DFT results

NiAl3 (P21/m), (010) surface, 8.6 Å film; DFT (PBEsol); WF: 4.3 eV
Ca2Au2Pb (P4/mbm), (100) surface, 11.9 Å film; revPBE (remark: doubtful); average DOS within approximately ±0.2 eV of the Fermi level: 0.489 states/eV per atom
Mn2AlB2 MAB phase (100) (Cmmm), 10.1 Å film; DFT (PBEsol); magnetic moment per atom: 0.5 μB per atom
schafarzikite-type ZnSb2O4; PBE0@PBE; calculated largest gap near EF: 4.342 eV; calculated HOMO-LUMO gap: 4.342 eV